Calculated properties

crystal  symmetry  functional  effective hole mass parallel to b [m_e]  hole mass 7° off [10−1] [m_e]  hole effective mass mh* at 20° from the (001) normal [m_e]
Rb2Zr6O13  C2/m  DFT (r2SCAN)  5.2  31  43